Computed values

Crystal; System; Theory; Remark; log₁₀ of the uptake selectivity ratio, oxidized TiN over SiO2, at 150 °C; log₁₀ of the uptake selectivity ratio, oxidized TiN over SiO2, at 250 °C; log₁₀ of the uptake selectivity ratio, oxidized TiN over SiO2, at 350 °C
TiN(111), with a full layer of O in the places of the next N, and H on one O in three versus amorphous SiO2 with 4.1 OH per nm²; initial uptake of (cyclopentadienyl)tris(dimethylamido)hafnium with no inhibitor, precursor at 10 Pa; transition-state theory on optB88-vdW//r²SCAN+rVV10 (no better than guessing on published processes); "r2SCAN+rVV10 missed its lab check on sticking probabilities; first steps on ideal surfaces, not a film's selectivity; one patch of a glass that a learned potential made; the slab has a lower form; this approach missed its lab check on selectivity; uptake on oxidised TiN may be too high"; 0.0; 0.0; 0.0